DFT results

At the PBEsol on r2SCAN geometries level, Y replacing Ta (YTa) in Ta2C in #164 (remark: not checked against measurements) shows a heat of solution of yttrium (references: bulk Y and bulk Ta) of 2.07 eV.

According to r2SCAN on r2SCAN+rVV10 geometries, the reaction Si-O + H2S → Si-SH + H-O of one molecule with one Si-O bond in non-crystalline La2Si2O7 (one typical bond, r = 1.66 Å, θ(Si–O–Si) = 118°, nearest neighbors of attacked Si: 4 O, of leaving O: 2 Si) (remark: barely checked against measurements; a learned potential made the glass; other bonds change too; probably about 0.2 eV too low, to judge by coupled cluster on molecules; the search is unsure in glasses with a metal; the highest of 2 saddles; a higher saddle may lie on the way) has a TS energy (relative to the isolated molecule and bare glass) of 2.84 eV.

According to RPBE//rev-vdW-DF2, N2 adsorbed on the MeCp-precovered Ir(111) surface (1.9 MeCp/nm²) (simulation cell of 1.61 nm² in the surface plane) (remark: the same calculation in rev-vdW-DF2 missed its lab check on clean surfaces; the clean surface's cell may differ in width) has an adsorption energy penalty vs. the clean surface (positive = weaker binding) of 0.13 eV.

According to r2SCAN on HSE06 geometries, Cd replacing In (CdIn) in bixbyite In2O3 (charge 0, spin 1/2, on the In site with 6 O at a mean 2.19 Å, about C2 symmetry, nucleus: Cd with 6 O at 2.14 to 2.35 Å, part of the defect, 2.14 Å from the atom with the most spin) (remark: the isotropic part lacks core polarization) has a Fermi contact coupling constant of ¹¹¹Cd of 437 MHz and an axial hyperfine parameter b of ¹¹¹Cd (defined by A∥ = a + 2b) of 49.9 MHz.

At the r2SCAN meta-GGA level, an In atom (bonded to 6 O at 2.16 to 2.33 Å) in amorphous In-Zn oxide (In:Zn = 2:1) (defect-free, quenched sample 8) (remark: such values missed their lab check, which had only other elements; a learned potential made the glass) shows a nuclear quadrupole interaction constant C_Q(¹¹⁵In) of 191 MHz and an EFG tensor asymmetry of 0.30.

According to RPBE//r2SCAN+rVV10, the reaction O(g) → O(surface) on O/NiSi(010) (coverage 21.3 atoms nm⁻², clean starting surface, Pnma cell with b shortest) (lateral cell area of 1.13 nm²) (remark: not checked against measurements; a rebuilt layer, which a real surface needn't reach; the starting surface has a lower form) has a mean energy change of the reaction on going from zero to this coverage of -6.30 eV.

According to RPBE, Ge dangling bond back-bonded to two Ge and one O near the HfO2/Ge(001) interface (0.4 Å into the Ge from interface 2, the lower (001) face of Ge against HfO2, total charge 0, reaction: Ge-H + H′2 → Ge-H′ + HH′) (remark: one path at one site in one model; an end point may not be fully relaxed; the path dips below its start; not checked against measurements) has a reaction energy, ΔE of 0.00 eV.

According to DD-RSH-CAM, Au replacing Li (AuLi) in ferroelectric LiTaO3 has a minimum Au–O interatomic distance in charge state 0 of 2.19 Å and an off-centre displacement of the Au atom at charge 0 of 0.58 Å.